[r2SCAN+rVV10] Cl-covered Si(111), reaction SiCl2(g) + Cl* → SiCl3* (insertion in a surface bond) at a surface Si atom, surface supercell of 1.15 nm²: zero-point correction to the activation barrier (from the adsorbed state) = 0.01 eV, zero-point correction to the transition-state energy (relative to the separated reactants) = 0.02 eV, zero-point correction to the adsorption energy before reaction = 0.01 eV, zero-point correction to the reaction energy (from the separated reactants to the product) = 0.06 eV